Relaxed structures from a DFT study of a free-standing (100) film of 6 cation layers cut from rutile (P42/mnm) TiO2; 2×2 cell, with 2 × (O added as a peroxide) on each face per 54 Å² cell

They can include metastable forms, forms that only their symmetry keeps from distorting, and reference structures, such as a clean host or a free molecule. Many lattices were held, and may come from another functional. Learned potentials proposed many of the starting structures, and made any amorphous part.

A film (52 O and 24 Ti atoms), relaxed in r2SCAN+rVV10:
76
Lattice="5.9013 0 0 0 9.1678 0 0 0 28.3" pbc="T T F"
O 1.472 0.153 6.984
O 4.423 0.153 6.984
O 1.472 3.979 7.472
O 4.423 3.979 7.472
O 1.472 8.031 7.649
O 4.423 8.031 7.649
Ti 2.948 0.011 8.403
Ti 5.898 0.012 8.401
Ti 2.948 4.479 8.447
Ti 5.898 4.479 8.446
O 1.473 5.665 9.237
O 4.423 5.665 9.237
O 1.472 0.968 9.308
O 4.423 0.968 9.308
O 2.948 3.228 9.792
O 5.899 3.228 9.792
O 2.948 7.903 9.86
O 5.898 7.903 9.859
Ti 1.47 6.884 10.643
Ti 4.426 6.884 10.644
Ti 1.472 2.261 10.75
Ti 4.425 2.261 10.75
O 2.948 1.444 11.602
O 5.899 1.444 11.602
O 2.948 6.024 11.584
O 5.899 6.026 11.583
O 1.473 3.731 12.093
O 4.423 3.731 12.093
O 1.473 8.325 12.149
O 4.424 8.325 12.149
Ti 2.949 4.624 12.98
Ti 5.9 4.616 12.998
Ti 2.949 9.121 13.041
Ti 5.899 9.122 13.054
O 1.473 0.963 13.907
O 4.423 0.963 13.906
O 1.474 5.544 13.887
O 4.422 5.544 13.887
O 2.948 3.268 14.401
O 5.899 3.27 14.402
O 2.948 7.821 14.429
O 5.899 7.822 14.431
Ti 1.482 2.297 15.27
Ti 4.417 2.3 15.267
Ti 1.479 6.853 15.32
Ti 4.419 6.853 15.319
O 2.948 1.465 16.189
O 5.899 1.455 16.185
O 2.948 6.025 16.202
O 5.899 6.016 16.194
O 1.471 3.74 16.735
O 4.425 3.74 16.735
O 1.471 8.324 16.707
O 4.426 8.324 16.707
Ti 5.899 0.013 17.572
Ti 5.899 4.556 17.617
Ti 2.949 9.151 17.622
Ti 2.948 4.537 17.66
O 1.452 0.991 18.48
O 4.444 0.991 18.48
O 1.451 5.568 18.497
O 4.445 5.568 18.497
O 2.948 3.302 19.039
O 2.948 7.902 18.992
O 5.899 7.906 19.037
O 5.899 3.305 19.079
Ti 1.453 2.211 19.904
Ti 4.444 2.21 19.904
Ti 1.45 6.833 19.885
Ti 4.446 6.832 19.885
O 2.948 1.075 20.629
O 2.948 5.716 20.638
O 5.899 1.673 20.883
O 5.899 6.315 20.877
O 2.948 2.352 21.316
O 2.948 7.01 21.293
